An As_{O} center in monoclinic HfO₂ [P2₁/c] (charge -1, on the O site with 3 Hf at 2.04 to 2.14 Å, atom: Hf with 6 O at 2.05 to 2.35 Å and 1 As at 2.44 Å, 2.4 Å from the defect) was studied in r²SCAN, where its Bader charge of Hf (ground state) equals 2.43 e and its change in the Bader charge of Hf (from the perfect crystal) equals -0.22 e.